First-principles data

Na2AgAs (space group Cmcm), neutral Ag vacancy, Ag-rich
functional: r²SCAN+rVV10
formation energy: 1.23 eV